First-principles data

Compound, Space group, Method, Theoretical band gap E_g [eV]
TiIrPt₂, P4/mmm, HSE12s, 0.00